Task: estimate the r2SCAN+D3(BJ) result for HfGeSeTe3 [Cmc21, #36].
Answer: lattice constant a 3.930 Å, lattice constant b 16.79 Å, lattice constant c 10.46 Å, density 6.862 g/cm³, mean distance to the nearest neighbour 2.642 Å and shortest distance from Hf to its first shell of neighbours 2.742 Å

Task: estimate the r²SCAN result for Ti3FeRh2 [P4/mmm, #123].
Answer: lattice constant a 2.940 Å, lattice constant c 9.776 Å, density 7.962 g/cm³ and mean distance to the nearest neighbour 2.614 Å

Task: estimate the r²SCAN result for YScAu2Cd2 [P4/mmm, #123] (-3% equibiaxial strain in (110)).
Answer: lattice constant a 3.671 Å, lattice constant c 8.993 Å, density 10.32 g/cm³, mean distance to the nearest neighbour 2.919 Å, shortest distance from Au to its first shell of neighbours 2.905 Å and longest distance from Au to its first shell of neighbours 3.671 Å

Task: estimate the r²SCAN result for Sc2Ni2O7 [Fd-3m, #227].
Answer: lattice constant a 9.473 Å, density 4.990 g/cm³ and mean distance to the nearest neighbour 1.911 Å

Q: What does r²SCAN give for BaMgAu2Zn [F222, #22] (I-4m2 site ordering)?
A: The lattice constant a is 6.193 Å, the lattice constant b is 6.212 Å, the lattice constant c is 12.40 Å, the density is 8.647 g/cm³ and the mean distance to the nearest neighbour is 2.854 Å.

Q: What does r²SCAN give for Sc3CoRh2Pt6 [C2/m, #12] (-3.6% equibiaxial strain in (001))?
A: The lattice constant a is 9.316 Å, the lattice constant b is 5.376 Å, the lattice constant c is 6.986 Å, the density is 14.90 g/cm³, the mean distance to the nearest neighbour is 2.685 Å and the shortest distance from Rh to its first shell of neighbours is 2.682 Å.

Q: What does GGA-PBEsol give for Ni7Sn [Fm-3m] (at 1.5 GPa)?
A: The lattice constant a is 7.140 Å, the density is 9.665 g/cm³, the mean distance to the nearest neighbour is 2.524 Å, the shortest distance from Sn to its first shell of neighbours is 2.524 Å, the longest distance from Sn to its first shell of neighbours is 2.524 Å and the change in volume is -0.721 %.

Q: What does r²SCAN give for MoRu6Co [Cmm2, #35]?
A: The lattice constant a is 5.409 Å, the lattice constant b is 8.505 Å, the lattice constant c is 4.663 Å, the density is 11.79 g/cm³, the mean distance to the nearest neighbour is 2.615 Å and the shortest distance from Ru to its first shell of neighbours is 2.605 Å.